1. beta-gallium oxide, carbon on the oxygen site, charge -1, spin 1/2, on the O site with 3 Ga at a mean 1.87 Å, about Cs symmetry, nucleus: O with 3 Ga at 1.84 to 1.95 Å, 2.77 Å from the atom with the most spin: r2SCAN on HSE06 geometries eQV_zz/h at the ¹⁷O nucleus 6.40 MHz, local spin population from Voronoi analysis 0.050 electrons
2. rutile TiO2 in P42/mnm, Ir on Ti's site, charge +3, spin 1, about D2h symmetry, nucleus: O with 3 Ti at 1.94 to 2.00 Å, 4.56 Å from the atom with the most spin, mean of 8 alike: DD-PBE0 on HSE06 geometries (remark: the ground state is unsure; the sign means little, as η is near 1) eQV_zz/h at the ¹⁷O nucleus -1.27 MHz
3. InGaZnO4 in P2/m, W on In's site next to a vacancy of Zn, Ga and Zn ordered in rows, charge 0, spin 1/2, on the In site with 6 O at a mean 2.19 Å, about C1 symmetry, nucleus: O with 1 Ga at 1.92 Å, 2 In at 2.16 to 2.19 Å and 1 W at 2.60 Å, 2.6 Å from the atom with the most spin: r2SCAN on HSE06 geometries (remark: sensitive to the k-mesh) eQV_zz/h at the ¹⁷O nucleus -1.66 MHz, local spin population from Voronoi analysis 0.011 electrons
4. o-hafnium oxide in Pca21, tungsten on the hafnium site, charge -1, spin 3/2, about C1 symmetry, nucleus: O with 2 Hf at 2.01 to 2.11 Å and 1 W at 2.07 Å, 2.07 Å from the atom with the most spin: DD-PBE0 on HSE06 geometries (remark: the electron may be partly the host's own; the sign means little, as η is near 1) eQV_zz/h at the ¹⁷O nucleus -2.33 MHz
5. HZO in Pc, nitrogen–gallium defect pair (N_O–Ga_Hf), polar orthorhombic phase, Hf and Zr in alternate (001) planes, charge +1, spin 1/2, on the O site with 2 Hf and 1 Zr at a mean 2.11 Å, about C1 symmetry, nucleus: O with 1 N at 1.38 Å, 1 Hf at 2.14 Å and 1 Zr at 2.31 Å, 1.38 Å from the atom with the most spin: r2SCAN on HSE06 geometries eQV_zz/h at the ¹⁷O nucleus -11.9 MHz, local spin population from Voronoi analysis 0.123 electrons
6. m-zirconia, vanadium on the zirconium site, charge -2, spin 3/2, about C1 symmetry, nucleus: O with 2 Zr at 1.97 to 2.09 Å and 1 V at 2.05 Å, 2.05 Å from the atom with the most spin: r2SCAN on HSE06 geometries eQV_zz/h at the ¹⁷O nucleus 0.33 MHz, local spin population from Voronoi analysis 0.038 electrons
7. alpha-alumina in R-3c, niobium on the aluminum site, charge -1, spin 3/2, about C3 symmetry, nucleus: O with 3 Al at 1.79 to 1.93 Å and 1 Nb at 2.11 Å, 2.11 Å from the atom with the most spin, mean of 3 alike: r2SCAN on HSE06 geometries eQV_zz/h at the ¹⁷O nucleus 2.11 MHz, local spin population from Voronoi analysis 0.119 electrons
8. α-quartz SiO2 in P3221, Pb on Si's site, charge -1, spin 1/2, about C1 symmetry, nucleus: O with 1 Si at 1.58 Å and 1 Pb at 2.13 Å, 2.13 Å from the atom with the most spin: HSE06 (remark: the sign means little, as η is near 1) eQV_zz/h at the ¹⁷O nucleus 4.19 MHz, EFG asymmetry parameter η 0.90
9. bixbyite indium oxide in Ia-3, oxygen–titanium defect pair (O_i–Ti_In), charge +2, spin 1/2, on the In site with 6 O at a mean 2.19 Å, about C1 symmetry, nucleus: O with 1 Ti at 1.92 Å and 3 In at 2.23 to 2.36 Å, 2.46 Å from the atom with the most spin: r2SCAN on HSE06 geometries eQV_zz/h at the ¹⁷O nucleus 1.96 MHz, local spin population from Voronoi analysis 0.043 electrons
10. rutile SnO2 in P42/mnm, In on Sn's site next to In on Sn's site, charge +1, spin 3/2, about C1 symmetry, nucleus: O with 2 Sn at 2.16 to 2.17 Å and 1 In at 2.29 Å, 2.93 Å from the atom with the most spin: r2SCAN on HSE06 geometries (remark: a lower, rearranged state exists; a state with opposed spins is lower; the ground state is unsure) eQV_zz/h at the ¹⁷O nucleus -9.22 MHz, local spin population from Voronoi analysis 0.701 electrons
11. hafnon (hafnium silicate), vacancy–fluorine defect pair (Vac_O–F_O), charge 0, spin 1/2, about Cs symmetry, nucleus: O with 1 Si at 1.69 Å and 2 Hf at 2.11 to 2.25 Å, 1.69 Å from the atom with the most spin, mean of 2 alike: r2SCAN on HSE06 geometries (remark: this charge is never the stable one) eQV_zz/h at the ¹⁷O nucleus -3.19 MHz, local spin population from Voronoi analysis 0.024 electrons
12. wurtzite zinc oxide in P63mc, vacancy–silver defect pair (Vac_Zn–Ag_Zn), charge +1, spin 1, about C1 symmetry, nucleus: O with 1 Ag at 1.89 Å and 2 Zn at 1.92 to 1.93 Å, 3.67 Å from the atom with the most spin: r2SCAN on HSE06 geometries (remark: the ground state is unsure) eQV_zz/h at the ¹⁷O nucleus -9.35 MHz, local spin population from Voronoi analysis -0.001 electrons